diamond cubic elemental silicon, H_i–Au_Si center, charge 0, spin 1, about Cs symmetry, nucleus: Si with 4 Si at 2.36 to 2.37 Å, 6.01 Å from the atom with the most spin, mean of 2 alike | DFT-HSE06 (remark: the ground state is unsure) | N↑ − N↓ in the atom's Voronoi cell 0.032 electrons | net s-electron spin within the atom's projector augmented-wave sphere 0.003 electrons | p-projected spin magnetization within the atom's PAW sphere 0.013 electrons | d-projected spin magnetization within the atom's PAW sphere 0.001 electrons
o-hafnium dioxide (space group Pca21, #29), V_Hf, charge -3, spin 1/2, about C1 symmetry, nucleus: Hf with 7 O at 2.00 to 2.27 Å, 2.12 Å from the atom with the most spin | r2SCAN on HSE06 geometries (remark: this charge is never the stable one; the electron may be partly the host's own) | N↑ − N↓ in the atom's Voronoi cell -0.010 electrons
alpha-quartz silicon dioxide (space group P3221, #154), V_O–Al_Si center, charge 0, spin 1/2, about C1 symmetry, nucleus: Si with 3 O at 1.60 to 1.61 Å, with the most spin | PBEsol on HSE06 geometries (remark: this charge is never the stable one) | N↑ − N↓ in the atom's Voronoi cell 0.526 electrons
4H-carborundum (space group P63mc, #186), F_i–V_Si center, 4H polytype, charge -1, spin 1, on the hexagonal site of Si, about Cs symmetry, nucleus: C with 4 Si at 1.87 to 1.90 Å, 2.93 Å from the atom with the most spin | r2SCAN on HSE06 geometries | N↑ − N↓ in the atom's Voronoi cell 0.023 electrons
β-trisilicon tetranitride, P_Si–B_Si center, charge +1, spin 1/2, about C1 symmetry, nucleus: Si with 4 N at 1.72 to 1.77 Å, 3.25 Å from the atom with the most spin | DD-PBE0 on HSE06 geometries | N↑ − N↓ in the atom's Voronoi cell -0.001 electrons